When SrCo(CO3)2 [P-1] is calculated with r²SCAN+U, the electron effective mass is 47.00 m_e. We ran r²SCAN+rVV10 on Rb2PuO2Br4 [C2/m] and found that its electron effective mass is 14.00 m_e. We ran r²SCAN+U on monoclinic Ba₂CeReO₆ [C2/m] and found that its electron effective mass is 10.00 m_e. We ran r²SCAN+rVV10 on orthorhombic C₈H₇BF₃K [Pca2₁] and found that its electron effective mass is 3.70 m_e. We ran r²SCAN+rVV10 on monoclinic C₂H₆N₈O₃Pb [P2₁/c] and found that its electron effective mass is 4.30 m_e. We ran r2SCAN meta-GGA on CeHgV2O8 [I-4m2] and found that its electron effective mass is 44.00 m_e. We ran r2SCAN meta-GGA on trigonal Ag₅MgSbO₆ [P3̄1c] and found that its electron effective mass is 0.38 m_e. We ran r²SCAN+rVV10 on monoclinic Cs₃La₂NpS₆ [C2/m] and found that its electron effective mass is 0.56 m_e. We ran r²SCAN+rVV10 on monoclinic CsPmMgTe₃ [P2₁/m] and found that its electron effective mass is 0.56 m_e. We ran r²SCAN+U+rVV10 on triclinic CsBaFe₂Br₈ [P1] and found that its electron effective mass is 42.00 m_e. We ran r²SCAN+rVV10 on orthorhombic Cs₃Fe₂S₄ [Pnma] and found that its electron effective mass is 35.00 m_e. When monoclinic K₃VCl₇ [Cm] is calculated with r²SCAN+U+rVV10, the electron effective mass is 6.00 m_e. We ran r2SCAN meta-GGA on cubic HfVIrAl [F4̄3m] and found that its electron effective mass is 1.10 m_e. When BaSn3O4 [P-62c] is calculated with r2SCAN meta-GGA, the electron effective mass is 0.64 m_e. We ran r²SCAN+rVV10 on trigonal Sc₃TeCl₇ [P3m1] and found that its electron effective mass is 2.20 m_e. We ran r²SCAN+rVV10 on Tl3OsBr7 [P1] and found that its electron effective mass is 3.50 m_e. We ran r2SCAN meta-GGA on orthorhombic MgZn₂O₃ [Immm] and found that its electron effective mass is 0.27 m_e. When monoclinic Tl₃ScPu₂Se₆ [C2/m] is calculated with r²SCAN+rVV10, the electron effective mass is 49.00 m_e. When SiTeCl [C2/m] is calculated with r²SCAN+rVV10, the electron effective mass is 0.56 m_e. When orthorhombic Cs₂RbBr₃ [Immm] is calculated with r²SCAN+rVV10, the electron effective mass is 0.39 m_e. When orthorhombic TiO(SO₄)·H₂O [P2₁2₁2₁] is calculated with r2SCAN meta-GGA, the electron effective mass is 2.60 m_e. When CoH4C6O3 [P-1] is calculated with r²SCAN+rVV10, the electron effective mass is 10.00 m_e. We ran r²SCAN+rVV10 on triclinic C₁₂H₉Cl₄NO [P1̄] and found that its electron effective mass is 41.00 m_e. We ran r²SCAN+rVV10 on triclinic AgPuH₂Br₈ [P1̄] and found that its electron effective mass is 3.30 m_e. When cubic SrCu₄Sn [F4̄3m] is calculated with r2SCAN meta-GGA, the electron effective mass is 0.16 m_e. When Cu2HgO4 [I41/a] is calculated with r2SCAN meta-GGA, the electron effective mass is 1.40 m_e. We ran r²SCAN+U on triclinic Li₂FeTeO₆ [P1] and found that its electron effective mass is 3.80 m_e. We ran r2SCAN meta-GGA on orthorhombic AgBiOS [Pcca] and found that its electron effective mass is 0.32 m_e. We ran r²SCAN+rVV10 on orthorhombic LiNb₆Cl₁₉ [Pmma] and found that its electron effective mass is 11.00 m_e. When cubic platinum disulfide [Fd3̄m] is calculated with r2SCAN meta-GGA, the electron effective mass is 0.44 m_e. When tetragonal Ca₂IrH₅ [I4mm] is calculated with r2SCAN meta-GGA, the electron effective mass is 0.65 m_e. We ran r²SCAN+rVV10 on rhombohedral EuCd₂I₆ [R3̄m] and found that its electron effective mass is 0.69 m_e.